{"compound": "orthorhombic Pd2Si", "space_group": "Pnma", "method": "r²SCAN", "imaginary part of the interband dielectric function at 0.5 eV": 28, "imaginary part of the interband dielectric function at 0.75 eV": 20, "imaginary part of the interband dielectric function at 1 eV": 20, "imaginary part of the interband dielectric function at 1.25 eV": 23, "imaginary part of the interband dielectric function at 1.5 eV": 23, "imaginary part of the interband dielectric function at 2 eV": 23}
{"compound": "tetragonal YRh4B4", "space_group": "P4_2/n", "method": "r²SCAN", "imaginary part of the interband dielectric function at 3 eV": 14, "imaginary part of the interband dielectric function at 5 eV": 9.3}
{"compound": "orthorhombic KTh2Se6", "space_group": "Immm", "method": "r2SCAN+rVV10", "imaginary part of the interband dielectric function at 0.5 eV": 0.00, "imaginary part of the interband dielectric function at 0.75 eV": 0.00, "imaginary part of the interband dielectric function at 1 eV": 0.00, "imaginary part of the interband dielectric function at 1.25 eV": 0.00, "imaginary part of the interband dielectric function at 1.5 eV": 0.42, "imaginary part of the interband dielectric function at 2 eV": 1.5}
{"compound": "Sr6AgAu5", "space_group": "Cmmm", "method": "r²SCAN", "imaginary part of the interband dielectric function at 0.5 eV": 8.2, "imaginary part of the interband dielectric function at 0.75 eV": 4.7, "imaginary part of the interband dielectric function at 1 eV": 4.3, "imaginary part of the interband dielectric function at 1.25 eV": 4.7, "imaginary part of the interband dielectric function at 1.5 eV": 4.5, "imaginary part of the interband dielectric function at 2 eV": 4.9}